Calculations on gaseous IrO(acac)(cod) (acac: acetylacetonate, cod: 1,5-cyclooctadiene) with ωB97M-V//ωB97X-D3(BJ) yield a GS spin multiplicity of 3.
Calculations on Fe diffusion via vacancies in NbN (No. 187) (on N's site, paired with a vacancy of N) with RPBE on r2SCAN geometries (remark: not checked against measurements) yield a binding energy of the solute–vacancy pair (positive values mean binding) of 1.96 eV.
With optB88-vdW//rev-vdW-DF2, we obtain for SiH2I on Ni/Si-terminated NiSi(111) in the presence of preadsorbed iodine (5.2 × 10¹⁴ atoms/cm²) (1.16 nm² cell) (remark: the same calculation in rev-vdW-DF2 missed its lab check on clean surfaces; an adsorbed state may be short-lived) an energy of formation from SiH4(g), HI(g) and H2(g) of -0.78 eV and an adsorption energy relative to that on the clean surface (positive = destabilized) of 1.11 eV.
With DFT-HSE06, we obtain for Hg_Ti in rutile TiO2 (No. 136) (net spin 1 μB at charge -1 and 0 μB at charge -2) (remark: one charge is never the lowest (negative U); depends on the cell's size; the host also self-traps holes; such energies were too low in their lab check) a vertical photoionization energy for hole emission from charge state -1 of 1.68 eV.
With RPBE on rescaled r2SCAN geometries, we obtain for a free-standing 3.89 nm thick (010) film of HfSi2 (Cmcm) (26 atomic layers, both faces Si-terminated and cut 2.10 Å above the next Hf layer, 300 K, current along [100]) (remark: not checked against measurements) a ballistic electrical conductance per unit width with a rigid -0.2 eV shift of the Fermi level of 17.6 G₀/nm, a ballistic electrical conductance per unit width with a rigid -0.1 eV shift of the Fermi level of 17.8 G₀/nm, a ballistic electrical conductance per unit width with a rigid +0.1 eV shift of the Fermi level of 19.3 G₀/nm and a ballistic electrical conductance per unit width with a rigid +0.2 eV shift of the Fermi level of 21.8 G₀/nm.
Calculations on C on Si's site near the interface of nitrided SiO2 on the polar faces of 4H-SiC (0.9 Å into the amorphous SiO2 from interface 2, the C face, (000-1), of 4H-SiC against nitrided SiO2, at a site bonded to 1 C + 3 O) with DFT-HSE06 (remark: one site in one model; one charge is only metastable; includes a wider rearrangement of the stack; its depth differs with its charge; this method missed its lab check; includes rebonding) yield a vertical transition level for charge -1 to 0 above the VBM of 4H-SiC of 1.60 eV, a lattice relaxation energy following the vertical -1 → 0 transition of 2.90 eV and a configuration coordinate displacement ΔQ for the 0/-1 transition of 15.4 amu^½ Å.
Calculations on W-on-Ga substitutional defect near the amorphous HfO2/amorphous InGa3Zn2O8 heterointerface (0.9 Å into the amorphous InGa3Zn2O8 from interface 2, at a site bonded to 4 O) with TASK (remark: one site in one model; one charge is only metastable; the glass itself may hold the carrier; a charge may be bound only by the small cell) yield a (0/-1) charge transition level above the VBM of amorphous InGa3Zn2O8 of 3.53 eV.
With DFT-HSE06, we obtain for an interface-adjacent H interstitial at the coherent In0.5Ga0.5As/InP(001) heterointerface (8.9 Å into the In0.5Ga0.5As from interface 1, bonded to 1 As at charge +1, bonded to 1 Ga at charge -1) (remark: one site in one model) a total spin moment in charge state +1 of 0.00 Bohr magnetons, a nearest-neighbor distance of the H atom, to As, charge state +1 of 1.531 Å and an IAO-based partial atomic charge on H at total charge +1 of -0.04 e.
Calculations on the reaction Sn(CF3COO)3* + F* + CF3COOH(g) → Sn(CF3COO)4* + HF(g) at a top Sn atom (originally bonded to 5 O and 1 F) on fluorinated rutile SnO2(110), with 9.3 F per nm² (1.29 nm² cell) with rev-vdW-DF2//r2SCAN+rVV10 (remark: not checked against measurements; a state may be metastable; sensitive to the slab's thickness) yield a reaction energy ΔE for taking up the ligand of 1.32 eV.
With r2SCAN-D4/SMD//B3LYP-D4 with no outer waters, we obtain for the aqueous conversion of [Cu(C5H7O2)2]⁻ (distorted trigonal planar, singlet, ligand bound by 1 C and 2 carbonyl O) to [Cu(C5H7O2)2(H2O)]⁻ (seesaw, singlet, ligand bound by 3 carbonyl O) (balanced by liquid water; ligand, in any protonation state: acetylacetonate) (remark: not checked against measurements) a ΔG°(25 °C) of 34.3 kJ mol⁻¹.
With RPBE//rev-vdW-DF2, we obtain for the reaction TiCpCl3* → Ti(cyclo[CCHCHCHCH])Cl3* + H* on Al-terminated Al3Ti(110) precovered with 8.6 Cl per nm² (1.4 nm² cell) (remark: the surface itself rearranges; the layer rearranges into a higher form than its reference, and a lower one may exist; may include a further rebuilding of the surface; the layer is metastable; it binds differently on the clean surface) a difference in gas-referenced transition-state energy between the covered and clean surfaces (covered − clean) of 2.16 eV.
With G0W0@ωB97X-D3(BJ)//ωB97X-D3(BJ), we obtain for gaseous SiH2(py) (name: dihydrido(pyridine)silicon) (remark: not checked against measurements) a binding energy of the occupied level numbered 14 from the HOMO, degenerate sets counted once of 21.6 eV, a binding energy of the occupied level numbered 15 from the HOMO, degenerate sets counted once of 25.2 eV, a binding energy of the occupied level numbered 16 from the HOMO, degenerate sets counted once of 26.2 eV and a binding energy of the occupied level numbered 17 from the HOMO, degenerate sets counted once of 30.4 eV.
Calculations on a nearest-neighbor Li_Ga–In_Ga pair in β-Ga2O3 (charge -2, on the Ga site with 6 O at 1.94 to 2.07 Å, atom: O with 2 Ga at 1.81 to 1.97 Å, 1 Li at 2.10 Å and 1 In at 2.13 Å, 2.1 Å from the defect) with DFT-r2SCAN yield a ground-state partial charge on oxygen from Bader analysis of -1.31 e and a Δq_Bader(O) relative to the pristine bulk of 0.00 e.
With DFT-r2SCAN, we obtain for a free-standing 1.06 nm thick (100) film of TiN (No. 225) (5 atomic layers, with 5.6 H atoms/nm² adsorbed in an ordered layer on the top face) (remark: the adsorbed layer is unstable against desorbing as molecules) a perpendicular offset Δz of H above the highest-lying atom of the film of 1.72 Å and a shortest H(ads)–Ti interatomic distance of 1.72 Å.
With DFT-r2SCAN, we obtain for dissolved Co in IrO2 (No. 136) (rich limits set by the pure elements or spontaneous vacancies, ignoring other compounds) (remark: not checked against measurements) an equilibrium interstitial diffusion activation energy Q in the Ir-rich limit, measured from its lowest-energy site of 2.93 eV and an equilibrium interstitial diffusion activation energy Q in the O-rich limit, measured from its lowest-energy site of 5.79 eV.
With DFT-r2SCAN, we obtain for W_Ga in GaAs (neutral, 1 unpaired electron) an off-center displacement of W of 0.00 Å.
With RPBE//rev-vdW-DF2, we obtain for CH3CH2I* decomposition to C2H5* + I* over Rh(111) in the presence of coadsorbed ethylcyclopentadienyl (EtCp) at 1.9 nm⁻² (1.57 nm² cell) (remark: any barrier to entering the layer is left out) a transition-state energy relative to the gas-phase reactant of 0.27 eV.
Calculations on an isolated Al adatom at an W-alloyed B-type step edge on Al(111) (W in alternate edge sites) with DFT-PBEsol (remark: the added element's arrangement is assumed) yield a relative energy of the lower-edge step site (terrace = 0) of -1.322 eV.
Calculations on Te_O in bixbyite In2O3 (No. 206) (net spin 0 μB at charge +2 and 1 μB at charge +1) with DFT-HSE06 (remark: one charge is never the lowest (negative U); from an extrapolated curve; such values missed their lab check) yield a relaxation energy in charge state +1, from the equilibrium geometry of charge state +2 of 1.04 eV and a S (q = +1, from the q = +2 geometry) of 40.
With CCSD(T)//ωB97X-D3(BJ), we obtain for the gas-phase ligand exchange TiH2Cl2 + AlH3 → TiH3Cl + AlH2Cl (remark: not checked against measurements) a ΔrH(298 K) of 51.5 kJ mol⁻¹.
With DFT-r2SCAN, we obtain for an H atom (neighbours Ga at 1.56 Å (which has 3 O), Ga at 2.04 Å (4 O); nearest O at 2.35 and 2.44 Å) at interstitial H (charge -1; as H on metal; nearest metals Ga at 1.6 Å, Ga at 2.0 Å, Ga at 2.5 Å, Ga at 3.1 Å and Zn at 3.4 Å) in non-crystalline Ga-Zn oxide of metal composition Ga:Zn = 2:1 (remark: such values missed their lab check, which had only other elements; a learned potential made the glass; usually not the lowest form at this charge) a C_Q(²H) of 0.088 MHz and an EFG asymmetry parameter η of 0.09.
Calculations on C-doped AlSb (F-43m, 2.7×10²⁰ cm⁻³, 1.56% of Sb sites substituted) (periodic array of neutral dopants, at the undoped r2SCAN+rVV10 lattice, no spin-orbit coupling) with LAK on r2SCAN geometries (remark: the same calculation in HSE06 missed its lab check) yield a calculated Eg(charged) − Eg(neutral) for the undoped host with as many holes in jellium of 0.007 eV, an optical effective mass of the undoped host with the same number of holes in a jellium background of 0.406 m_0 and an unscreened plasma energy of the undoped host at the same hole concentration with a jellium background of 0.954 eV.
With DFT-r2SCAN, we obtain for a V_O–H complex near the SiO2/polar GaN interface (1.2 Å into the amorphous SiO2 from interface 1, the Ga face, (0001), of GaN against SiO2) (remark: one site in one model; includes a wider rearrangement of the stack; the same calculation in HSE06 missed its lab check) a +1/-1 CTL relative to the GaN VBM of 2.27 eV.
Calculations on the antipolar Pbca phase of Hf0.5Zr0.5O2 (clamped to the polar phase's (101) plane at -3% biaxial strain, in its own lowest orientation, one quasi-random Hf16Zr16O64 cell) with r2SCAN+rVV10 (remark: not checked against measurements) yield an energy referenced to the polar Pca21 film of -32.1 meV per formula unit.